4H-SiC (space group P6_3mc, No. 186), substitutional Hf on the C site (Hf_{C}), 4H polytype, C(h) site, neutral, Hf relaxed off-site into an interstitial-vacancy-like configuration, defect concentration 1×10²⁰ cm⁻³
functional: HSE06 (partly with r2SCAN force constants) + T-matrix and Boltzmann transport
remark: the same calculation in r2SCAN missed its lab check; from a small supercell, whose images affect the defect strongly
average rate of phonon scattering by defects at 2 THz: 7.6 ns⁻¹
average rate of phonon scattering by defects at 3 THz: 570 ns⁻¹
average rate of phonon scattering by defects at 4 THz: 300 ns⁻¹
average rate of phonon scattering by defects at 6 THz: 160 ns⁻¹
average rate of phonon scattering by defects at 8 THz: 250 ns⁻¹
average rate of phonon scattering by defects at 12 THz: 190 ns⁻¹